First-principles data

ordered NaSe0.5S1.5 [P21/c, no. 14]; DFT-r2SCAN; mean Bader charge on sodium atoms 0.86 e; mean Bader charge on selenium atoms 0.61 e; mean Bader charge on sulfur atoms -0.78 e
Rh2Ir7Pt [P-1]; DFT-r2SCAN; average Bader volume of Rh 12.9 Å3; average Bader volume of Ir 14.5 Å3; average Bader volume of Pt 14.7 Å3
YAu2Al4Si [P4/nmm, no. 129]; DFT-r2SCAN; reflection dip wavelength λ_dip 670 nm; minimum reflectance of the dip 50 %
CoMnB2O5 [P-1, no. 2]; r²SCAN+U; mean Bader charge on cobalt atoms 1.46 e; mean Bader charge on manganese atoms 1.58 e; mean Bader charge on boron atoms 2.42 e; mean Bader charge on oxygen atoms -1.57 e